Simulation summary

Within r2SCAN+rVV10, a surface N atom (bonded to 3 Al, and to Pt of the adsorbate; 0.1 Å above the adsorbate-free surface's top heavy atom; one of 2 alike) beside adsorbed Pt(MeCp)Me3 (with a ligand detached from its metal) on bare AlN(10-10) (coverage 1.08 per nm²) (remark: partly dissociated, with a bond stretched by over 18%) is found to have a distance from N to its nearest bonded Al neighbour of 1.81 Å, a largest bonded N–Al distance of 1.90 Å and a N–Pt(ads) bond length of 2.39 Å.